Crystal  Symmetry  Case  Method  Remark  low-field ordinary Hall constant at 295 K for a field applied along the a direction (positive if hole-like) [×10⁻¹⁰ m³/C]  Ordinary weak-field Hall coefficient at 295 K with the field along the c axis (negative for electron-like carriers) [×10⁻¹⁰ m³/C]  Ordinary Hall effect (OHE) coefficient averaged over orientations at 295 K (weak field, negative for electrons) [×10⁻¹⁰ m³/C]
hexagonal Lu-Cu-Sn compound LuCuSn  P6_3/mmc  r2SCAN-optimized geometry  r2SCAN+SOC + Boltzmann transport with a constant mean free path  the same calculation in r2SCAN missed its lab check; the mean Hall coefficient's sign depends on the scattering that is assumed  -1.02  -1.28  -1.11
tetragonal Hf-Pd-In compound Hf2Pd2In  P4/mbm  r2SCAN-optimized geometry  LAK + Boltzmann transport with a constant mean free path  the same calculation in r2SCAN missed its lab check; so anisotropic that a polycrystal's value can lie far from the mean  0.049  4.41  1.50